{"compound": "α-cristobalite SiO2(101) surface with 4.9 single silanol groups per nm²", "system": "band of the antisymmetric N-C stretch of CH3 bonded to N (3 modes per cell) at the reacting site after the step Ge-O-H* + Hf(NMe2)4 → Ge-O-Hf(NMe2)3* + HNMe2 (earlier: GeCl4 binds at O-H and loses Cl as HCl, then H2O replaces the grafted group's Cl with OH, releasing HCl (three times)), supercell cross-section 1.6 nm²", "method": "rev-vdW-DF2", "remark": "not checked against measurements; the product may have lower forms", "IR band intensity per simulation cell (electric field along the surface normal) [km/mol]": 2.9}
{"compound": "clean gold (111) surface", "system": "ordered monolayer of the carboxylic acid C12H25NO2 (R-COOH → RCOO* + ½ H2, R = 11-aminoundecyl)", "method": "BEEF-vdW on rev-vdW-DF2 geometries", "remark": "not checked against measurements; without the herringbone reconstruction; a small difference, which magnifies errors", "incremental reaction energy per added molecule (3.92 → 4.58 nm⁻², negative if exothermic) [eV]": -1.6, "incremental reaction energy per added molecule (4.58 → 5.49 nm⁻², negative if exothermic) [eV]": 1.2}
{"compound": "4H-SiC", "space_group": "P63mc", "system": "S on C's site next to vanadium (V, which isn't a vacancy) on Si's site, 4H polytype, charge +1, spin 1, on the quasi-cubic site of C and the quasi-cubic site of Si, about C3v symmetry, nucleus: Si with 4 C at 1.84 to 1.90 Å, 3.16 Å from the atom with the most spin, mean of 6 alike", "method": "HSE", "integrated spin magnetization in the atom's Voronoi volume [electrons]": 0.005, "s contribution to the site's PAW-sphere spin magnetisation [electrons]": 0.001, "site-projected net spin of p character (PAW sphere) [electrons]": 0.002}
{"compound": "reaction of SnH3Cl with H2 to form SnH4 and HCl in the gas phase", "method": "CCSD(T)//ωB97X-D3(BJ)", "remark": "the same calculation in ωB97M-V missed its lab check on activation energies; its basis overbinds saddles with such heavy atoms, so the barrier is probably too low", "ΔH‡ (298 K, singlet path, vs. separated reactants) [kJ mol⁻¹]": 196.2}
{"compound": "reaction Ti(CH3)Cl3* + SiCl3* → Ti(CH3)Cl2* + SiCl4* on Si-terminated C49-TiSi2(021) (axes a < c < b)", "method": "RPBE//rev-vdW-DF2", "remark": "an adsorbed state has a lower form, perhaps behind a barrier; the path may rise further; only an estimate, as no saddle converged; further bonds break past the saddle", "activation energy relative to the separately adsorbed reactants [eV]": 0.47}
{"compound": "Si–N bond cleavage by F⁻ in the silicon nitride cluster model SiF3-NHSi(OH)3 in aqueous solution", "system": "associative pathway, 3 additional explicit waters, etchant concentration 1 mol/L", "method": "PBE0-D3(BJ)/SMD//B3LYP-D4", "remark": "this method missed its lab check; the change with temperature is unreliable; ωB97M-V's Si-N barriers are far below those from measured etch rates", "base-10 logarithm of the per-bond Eyring rate in s⁻¹ at 80 °C and an etchant concentration of 1 mol L⁻¹": 6.0}
{"compound": "the aqueous equilibrium [Au(C3H3O4)(OH)(H2O)2]⁺ + C3H2O4²⁻ ⇌ [Au(C3H2O4)2]⁻ + 3 H2O", "system": "ligand, in any protonation state: malonate", "method": "PBE0-D3(BJ)/SMD//B3LYP-D4 with no outer waters", "remark": "the same calculation in ωB97M-V/SMD missed its lab check; the method's mean absolute error on like measurements is 10.0 log units", "log10 of the stability constant at 25 °C": 30.3}
{"compound": "wurtzite GaN co-doped with Be (25% of cation sites) and Zr (25% of cation sites)", "system": "stress-free, single Ga24Be12Zr12N48 special quasirandom structure, collective polarization reversal through the hexagonal-BN-like intermediate", "method": "GGA-PBEsol", "remark": "the same calculation in r2SCAN+rVV10 missed its lab check; real films switch at far lower fields", "intrinsic switching field from the maximum slope of the energy path, forward [MV/cm]": 22.0, "Ec,int from the path's maximum slope, backward direction [MV/cm]": 18.8}